## AgIn(BF4)2 (P-3)
DFT-r2SCAN results
electron density of states mass: 0.79 m_e
effective density of conduction states at 300 K: 1.7e+19 per cm³
distance to the next conduction band: 1.96 eV
hole density of states mass: 40 m_e
effective density of valence states at 300 K: 6.3e+21 per cm³
distance to the next valence band: 0.00 eV